DFT results

Zr6AlO (R-3); r2SCAN; stiffness coefficient c11 177 GPa; stiffness coefficient c12 79.9 GPa; stiffness coefficient c13 74.0 GPa; stiffness coefficient c33 215 GPa; stiffness coefficient c44 37.5 GPa; stiffness coefficient c14 7.0 GPa
Cu2MnSnSe2S2 (C2, monoclinic); r2SCAN; stiffness coefficient c46 -1.2 GPa